Simulation summary

Calculations on Mn₅V₄Ta (#139) with r2SCAN yield a formation energy of -0.15 eV atom⁻¹.
Calculations on chromic oxide (#167) with PBE+U yield a formation energy of -2.34 eV atom⁻¹. When Cr2O3 (R-3c) is measured, the formation enthalpy is -1141 kJ/mol (trigonal).